With LAK on r²SCAN geometries, we obtain for an O atom (bonded to 1 In, 1 Ga and 1 Zn; 3.33 Å from the defect) at interstitial H (charge -1; as H on metal; nearest metals Ga at 1.6 Å, Zn at 3.1 Å, Zn at 3.2 Å, Ga at 3.2 Å and Zn at 3.3 Å) in amorphous InGaZnO4 of low density (5.24 g/cm³) (remark: such values missed their lab check; a learned potential made the glass; usually not the lowest form at this charge) an oxygen-17 quadrupolar coupling C_Q of 4.02 MHz.